Calculated properties

## zinc(II) oxide [No. 186], wurtzite-type, stretched along [0001] with transverse and shear stresses relaxed to zero
r2SCAN results
smallest zinc–oxygen separation at maximum stress between atoms that were neighbours at zero strain: 2 Å
length of the longest original Zn–O bond at the stress maximum: 2.18 Å

## gaseous Zn(OH)(dmap), name: (1-dimethylamino-2-propoxo)(hydroxo)zinc
ωB97X-D3(BJ) results
minimum Zn–O distance between central atom and ligand: 1.804 Å
longest center-to-ligand Zn–O distance: 1.836 Å
internuclear separation R(Zn–N): 2.153 Å
N-Zn-O bond angle (min.): 88 deg
widest N–Zn–O angle: 110 deg
θ(O–Zn–O): 162 deg